Computed values

clean C54 TiSi2(001) surface, surface Ti atom (bonded to 8 Si, and to N of the adsorbate; 0.2 Å above the adsorbate-free surface's top heavy atom; one of 2 alike) beside intact adsorbed Hf(NEtMe)4, surface concentration Γ = 0.64 nm⁻²; r2SCAN ΔSCF on r2SCAN+rVV10 geometries (remark: its lab check passed, but had no case like this; the thin slab distorts; the surface is metastable, as it has a lower form; its calibration, in a metal, may not carry over); Ti 2p3/2 core-level binding energy (CLBE, Fermi-level reference, aligned to one measured peak): 454.21 eV
pristine TiN(100), Ti atom (bonded to 4 Br, and to N of the surface) of intact adsorbed TiBr4, surface concentration Γ = 0.86 nm⁻²; r2SCAN ΔSCF on r2SCAN+rVV10 geometries (remark: its lab check passed, but had no case like this; its calibration, in a metal, may not carry over; less sure for a transition metal in a compound); Ti 2p3/2 core-level binding energy (CLBE, Fermi-level reference, aligned to one measured peak): 454.73 eV
amorphous HfO2 between TiN(001) electrodes, Ti atom (bonded to 6 N at 2.08 to 2.37 Å; bonded to the added N; in the electrode's outer plane) at N on O's site (2.4 Å into the amorphous HfO2 from the electrode's outer plane) in a stack; PBEsol ΔSCF on r2SCAN geometries (remark: atoms' shifts narrowly missed their lab check; one small model of the interface; the stack has a lower, rebuilt form; includes a wider rearrangement of the stack); Ti 2p3/2 XPS peak position in binding energy (EF = 0, calibrated to one measured peak): 455.62 eV; Ti 2p core-electron binding energy (CEBE) minus its mean inside the electrode without the defect: 0.00 eV; initial-state term of the Ti 2p XPS chemical shift, measured from the mean peak position within the electrode of the model without the defect: 0.03 eV; screening contribution to the Ti 2p binding-energy shift, referenced to the average inside the electrode of the defect-free stack: -0.03 eV
half-monolayer (2×1) phase of O in triply coordinated sites on W(110), Ti atom (in Cl3Ti; bonded to 3 Cl, and to 2 O of the surface) of the adsorbed product of the step TiCl4 → TiCl3* + Cl*, surface concentration Γ = 0.88 nm⁻²; PBEsol ΔSCF on r2SCAN+rVV10 geometries (remark: its lab check passed, but had no case like this; its calibration, in a metal, may not carry over; the product may have lower forms; less sure for a transition metal in a compound); Ti 2p3/2 core-level binding energy (CLBE, Fermi-level reference, aligned to one measured peak): 455.43 eV